Simulation summary

Q: What does HSE12s give for the point defect Pb_As (site 2 of 3) in tetragonal Cu₃PtSr₂As₄ (P4̄m2, no. 115) (Pb doping level: 25%)?
A: The density of electronic states g(E) within roughly 0.4 eV on either side of the Fermi level is 0.281 states/eV per atom.

Task: estimate the rVV10 result for a sheet of TaW2SnS8 (Cm) (1 layer).
Answer: calculated E_gap 0.0 eV

Task: estimate the r2SCAN result for orthorhombic Al₃Ni₃Fe₂ (Amm2, no. 38) (remark: doubtful).
Answer: formation energy per atom -0.4 eV/atom

Q: What does r2SCAN give for the point defect Sn_La (q = 0) (site 1 of 2) in tetragonal Sn₅La₈Te (I4̄, no. 82) (28-atom host supercell)?
A: The density of electronic states g(E) within roughly 0.4 eV on either side of the Fermi level is 0.664 states/eV per atom.

Q: What does HSE06 give for the point defect Cd_Al in CTAS (Ca₃Al₃Si₂TaO₁₄) (substituted fraction x = 1/9)?
A: The substitutional energy is 8.2 eV.

Task: estimate the HISS result for monoclinic Sc₃AsS₂ (C2/m, no. 12).
Answer: density of electronic states g(E) within roughly 0.4 eV on either side of the Fermi level 0.344 states/eV per atom

Q: What does PET-OMat-S (machine-learned potential) give for the point defect Si_As (next to 3 Ga and 1 In) in trigonal GaIn₃PAs₃ (P3m1, no. 156) (substituted fraction x = 1/12)?
A: The substitutional energy is 1.1 eV.

Q: What does LDA give for orthorhombic B₃Si (Imma, no. 74) (remark: doubtful: it includes the strain energy of another functional's geometry)?
A: The formation energy per atom is 0.0 eV/atom.

Task: estimate the r2SCAN result for the point defect Va_Pd (q = 0) in tetragonal PdSr₂Ba₂ (P4/mmm, no. 123) (30-atom host supercell, chemical potentials taken from the elemental phases).
Answer: E_f 1.2 eV

Task: estimate the HSE06 result for tetragonal Pu₄SO₃F₄ (I4̄2m, no. 121).
Answer: net spin moment 1.7 μ_B/atom

Experiment gives undoped SnSrO3 (Pnma) a band gap of 3.93 eV.
Q: What does r2SCAN+rVV10 give for the point defect Ir_Sr in orthorhombic SnSrO₃ (Imma, no. 74) (substituted fraction x = 1/8)?
A: The calculated max. energy gap near E_F is 0.696 eV and the calculated occupied-unoccupied gap is 0.696 eV.

Q: What does PBEsol give for tetragonal BSb (P4₂/mnm, no. 136)?
A: The directional harmonic mean hole mass ⟨1/m_h*⟩⁻¹ is 0.280 m₀.